Compound	Case	Functional	Isotropic ¹⁷O hyperfine coupling a [MHz]	Axial ¹⁷O hyperfine coupling b (A∥ = a + 2b) [MHz]	Net spin on the atom (in its Voronoi cell) [electrons]	Net s spin on the atom (in its PAW sphere) [electrons]	Net p spin on the atom (in its PAW sphere) [electrons]
zircon-type ZrSiO4	Y_Zr defect, charge +1, spin 1, about C1 symmetry, nucleus: O with 1 Si at 1.66 Å and 2 Zr at 2.22 to 2.29 Å, 6.87 Å from the atom with the most spin	HSE06	-24.9	-27.8	0.336	0.008	0.290